Calculated properties

- IGZO (space group R3m, No. 160), titanium replacing zinc (Ti_Zn), ordered host, 1×10²⁰ defects per cm³ in charge state +2, excluding free-carrier scattering: HSE06 (partly with r2SCAN force constants) + T-matrix and Boltzmann transport (remark: the same calculation in r2SCAN missed its lab check on dopants that give free carriers; the defect's scattering is probably a little low; the real, disordered material conducts heat much less well) mean defect scattering rate of 0.5 THz phonons 0.013 ns⁻¹, mean defect scattering rate of 1 THz phonons 0.31 ns⁻¹